crystal; space group; theory; result
tetragonal MgHgSe2; P-4m2; r2SCAN + SOC; band gap E_g including spin-orbit coupling (r2SCAN) 0.97 eV
Ca7Sb3N2; I4/mmm; r2SCAN+rVV10; resistivity–mean free path product along the worst axis 91.9 ×10⁻¹⁶ Ω m²